{"formula": "potassium lutetium iron oxide KLu2FeO6", "sg": "R-3, rhombohedral", "xc": "DFT (PBEsol)", "E_f [eV atom⁻¹]": -2.34}